Calculated properties

crystal; symmetry; system; functional; remark; net magnetic moment of the vacancy supercell relative to the pristine supercell [μ_B]
cubic Pr3ErO6; Ia-3; point defect V(O)^0; DFT-r2SCAN; 4f moments left out; 0.00
Ba2Sc2O5; Pbam; neutral Ba vacancy; DFT-r2SCAN; unsure; 0.00
rhombohedral Bi2Te3; -; point defect V(Te)^0; r2SCAN+rVV10; -; 0.00
orthorhombic HfGeSe3; Pnma; point defect V(Ge)^0; r2SCAN+rVV10; -; 0.00
triclinic Na4BaGe2Si10B2O30; P-1; point defect V(O)^0; DFT-r2SCAN; -; 0.00
stannite-type Cu2HgSnSe4; -; point defect V(Cu)^0; r2SCAN+rVV10; -; 0.00
4H hexagonal perovskite BaRhO3; -; point defect V(O)^0; DFT-r2SCAN; -; -0.03
monoclinic In2GeSe4; C2/m; point defect V(Se)^0; r2SCAN+rVV10; -; 0.00
triclinic Ga27As26N; P1; point defect V(Ga)^0; DFT-r2SCAN; -; 0.00
tetragonal MgCdZn2Te4; I-4; point defect V(Te)^0; r2SCAN+rVV10; -; 0.00
NaCuTe2; P4/nmm; neutral Cu vacancy; r2SCAN+rVV10; -; 0.00
tetragonal CrMnPt6; P4/mmm; point defect V(Mn)^0; DFT-r2SCAN; -; 5.19